ThRh2In2 (space group Cmc2_1, orthorhombic)
functional: rev-vdW-DF2
formation energy: -0.61 eV per atom

PaOI2 (space group R3m)
functional: r2SCAN+rVV10
formation energy: -2.22 eV per atom

TaMn2Pd9 (space group I4/mmm, tetragonal)
functional: r2SCAN meta-GGA
formation energy: -0.40 eV per atom

Au3In2Ga (space group Cmcm, orthorhombic)
functional: r2SCAN meta-GGA
formation energy: -0.23 eV per atom

HfZr5N6 (space group C2/m, monoclinic)
functional: r2SCAN meta-GGA
formation energy: -1.93 eV per atom

Th2CN (space group P4/mmm, tetragonal)
functional: r2SCAN meta-GGA
formation energy: -1.09 eV per atom

TaON (space group C2/m)
functional: r2SCAN+rVV10
formation energy: -2.17 eV per atom

YScO3 (space group Pnma)
functional: r2SCAN meta-GGA
formation energy: -3.86 eV per atom

Sr2CuGa (space group Amm2)
functional: r2SCAN meta-GGA
formation energy: -0.24 eV per atom

V2BC (space group Cmcm)
functional: r2SCAN meta-GGA
formation energy: -0.72 eV per atom

Fe3GaC (space group Pm-3m)
functional: OFR2
formation energy: -0.04 eV per atom

aluminium arsenide
functional: r2SCAN meta-GGA
formation energy: -0.63 eV per atom
experimental value: formation enthalpy -27.8 kcal/mol (298 K)